First-principles data

Crystal, Space group, Case, Functional, Remark, Result
SiGe, Pmm2, (001) in-plane biaxial strain of +3%, PET-MAD-S 1.6 (machine-learned potential), -, lowest zone-center optical phonon frequency (negative if imaginary) 76.04 cm^-1
CoRh2O4, Fd-3m, -2% biaxial strain in the (001) plane, MACE-MPA-0 (machine-learned potential), -, average volume per atom 11.2 Å³ per atom
Sn3S5Se, P3m1, -0.75% biaxial strain in the (0001) plane, LDA, -, strain energy Es 1.148 meV per atom; mean biaxial stress (tension positive) -1.140 GPa
CSi3, P3m1, +0.5% axial strain in the [0001] direction, PET-OMAD-S (machine-learned potential), without LO-TO splitting, highest-frequency Γ mode without LO–TO splitting 690 cm^-1